DFT results

- wurtzite AlN (P63mc), Hf on Al's site next to interstitial N, charge -2, Cs symmetry, local vibrational mode: the 2nd highest of 3, mostly of atoms other than the defect's N: RPBE at r2SCAN's lattice harmonic wavenumber (72-site cell, one k-point) 1005 cm-1